Calculated properties

r²SCAN run on Cl5Cs2In in No. 107, point defect Va_Cs^0, 32-atom cell finished: calculated widest DOS gap near the Fermi level EF = 4.138 eV, calculated ε(lowest unoccupied) − ε(highest occupied) = 0.000 eV
r²SCAN run on MoIr6Rh in P-6m2 finished: a = 5.486 Å, cell length c = 4.379 Å
GGA-PBEsol run on Ba4Br6O in No. 186, point defect Cs_Ba (10-fold site), 1 in 16 finished: total magnetization of the cell = 1 μ_B, maximum atom-resolved spin moment = 0.268 μ_B
HSE run on CoIr2Ru in No. 139 (remark: doubtful: it includes the strain energy of another functional's geometry) finished: formation energy from the elements = 0.02 eV atom⁻¹
r²SCAN run on MgCu2O3 in Pmmn, Bi substituting for Cu, 6.25% Bi finished: a = 4.088 Å, lattice parameter b = 9.458 Å, cell length c = 3.193 Å, average distance from the impurity site to the 4 nearest atoms = 2.242 Å, volume change per atom = 3.098 %
rVV10 run on MoSSe3W in No. 11, 2D form, 1 layer finished: me* = 0.48 m_e
PBEsol+D3(BJ)-ATM run on InPt2U2(100) slab in No. 127, 3.8 Å film (remark: not the ground state) finished: magnetic moment = 1.08 μB per atom
MACE-MPA-0 (machine-learned potential) run on Cu6Pt in No. 2 finished: average volume per atom = 12.6 A^3/atom
r²SCAN run on CInTiV(11-20) slab in No. 186, 6.1 Å film finished: electron work function = 3.68 eV
r²SCAN run on δ-Al3Ni2 in No. 164, point defect Li_Al (6-fold site), 1 in 18 finished: D(E) averaged from about 0.4 eV below to about 0.4 eV above EF = 0.304 states/eV per atom
WC run on Y2Ga3Al3 in Pmmm, neutral Ga-on-Y antisite, 32-atom cell finished: D(E) averaged from about 0.4 eV below to about 0.4 eV above EF = 0.390 states/eV per atom
mBEEF run on MgNb2Ir3 in P4/mmm, (110) surface, 8.3 Å film (remark: doubtful: it includes the strain energy of another functional's geometry) finished: surface energy = 2.39 J m⁻²
GGA-PBEsol run on Ca2Zn3 in P4/mbm, Cd substituting for Ca, 1 in 12 finished: D(E) averaged from about 0.4 eV below to about 0.4 eV above EF = 0.551 states/eV per atom
r²SCAN run on Hf2Ni3CuAl2 in P3m1, neutral Al-on-Ni antisite (next to 3 Al, 4 Hf and 4 Ni), 32-atom cell finished: average nearest-neighbor outward relaxation at the defect site = 0.052 Å, displacement d_max of the most displaced host atom = 0.224 Å
GGA-PBEsol run on GaKSb4 in No. 62, point defect Zn_Ga, 1 in 8 finished: ΔE_sub = 0.65 eV
r²SCAN run on CoPt2Zr in No. 123, point defect Ir_Pt, 1 in 16 finished: a = 3.927 Å, cell length c = 3.958 Å, average distance from the impurity site to the 12 nearest atoms = 2.770 Å, volume change per atom = -0.114 %
HSE run on IrV8(110) slab in No. 139, 18.8 Å film finished: D(E) averaged from about 0.2 eV below to about 0.2 eV above EF = 0.787 states/eV per atom
HSE06+D3(BJ) run on TeP2O6F2 in P-3 finished: calculated widest DOS gap near the Fermi level EF = 5.095 eV, calculated ε(lowest unoccupied) − ε(highest occupied) = 5.095 eV
HSE12s run on Ti5Ru6Al in Immm, (001) surface, 6.4 Å film finished: D(E) averaged from about 0.2 eV below to about 0.2 eV above EF = 0.461 states/eV per atom
HSE run on AuBa2F2Te2 in No. 115, point defect Sb_Te, 1 in 8 (remark: doubtful: it includes the strain energy of another functional's geometry) finished: ΔE_sub = 0.94 eV
AM05+U run on Ba5O14V5 in No. 164, point defect N_O (2-fold site), 1 in 14 finished: D(E) averaged from about 0.4 eV below to about 0.4 eV above EF = 0.114 states/eV per atom, spin polarisation near the Fermi level = 99.23 %, total magnetization of the cell = 6 μ_B, maximum atom-resolved spin moment = 2.326 μ_B
SOGGA11 run on Mg2O6PSb in No. 63 finished: average volume per atom = 13.6 A^3/atom
GGA-PBEsol run on Al2GaMn in No. 136 finished: formation energy from the elements = -0.22 eV atom⁻¹
HSE12s run on Rh5Zn(101) slab in No. 123, 5.2 Å film finished: calculated VBM–CBM gap = 0.00 eV
r²SCAN+D3(BJ)-ATM run on Nb8TaTi2(001) slab in No. 12, 12.3 Å film finished: D(E) averaged from about 0.2 eV below to about 0.2 eV above EF = 1.391 states/eV per atom
v2-sregTM run on NiAs-type PtSn, point defect Ge_Sn, 12.5% Ge finished: D(E) averaged from about 0.4 eV below to about 0.4 eV above EF = 0.383 states/eV per atom
GGA-PBEsol run on CaGeIn in No. 194, point defect Ti_Ca (next to 6 Ge), 1 in 12 finished: D(E) averaged from about 0.4 eV below to about 0.4 eV above EF = 0.351 states/eV per atom
PET-OMat-S (machine-learned potential) run on In2Pd3Sb(110) slab in No. 63, 12.2 Å film finished: surface energy = 0.70 J m⁻²
r²SCANh run on Ba2Li3N4Nb in No. 15, point defect Va_Ba^0, 60-atom cell finished: calculated widest DOS gap near the Fermi level EF = 2.643 eV, total magnetization of the cell = 2 μ_B, maximum atom-resolved spin moment = 0.522 μ_B
r²SCAN run on Ba2GePbS8Sr2 in No. 6 finished: reflectance (589 nm) = 16.66 %, refractive index at a wavelength of 589 nm = 2.364, extinction coefficient at 589 nm = 0.170, refractive index at a wavelength of 193 nm = 2.489, extinction coefficient at 193 nm = 1.698
HSE run on InGa2Al3P6 in P-4m2, Ge substituting for Ga, 1 in 4 finished: calculated widest DOS gap near the Fermi level EF = 1.545 eV, calculated ε(lowest unoccupied) − ε(highest occupied) = 0.000 eV
GGA-PBEsol run on TaMn2B4 in Immm, P substituting for B (3-fold site), 1 in 20 finished: D(E) averaged from about 0.4 eV below to about 0.4 eV above EF = 0.378 states/eV per atom, total magnetization of the cell = 17.86 μ_B, maximum atom-resolved spin moment = 1.895 μ_B